ZnCd3Sb4P4 (space group P1) by hybrid DFT (HSE06) (remark: doubtful: it includes the strain energy of another functional's geometry) => energy of mixing from CdSbP and ZnSbP in the C2 structure -0.672 meV/atom